First-principles data

PBEsol ΔSCF on r2SCAN+rVV10 geometries gives a surface As atom (bonded to H and 3 Ga; 0.4 Å below the adsorbate-free surface's top heavy atom) beside the adsorbed product of the step H2O → OH* + H* (H2O dissociates at a bond to H) on clean GaAs(110) surface (coverage 0.74 × 10¹⁴ cm⁻²) (remark: its lab check passed, but had no case like this; its calibration, in a metal, may not carry over; the product may have lower forms) an As 3d5/2 binding energy (referenced to the vacuum level of the adsorbate-free surface, calibrated to one measured line) of 46.27 eV.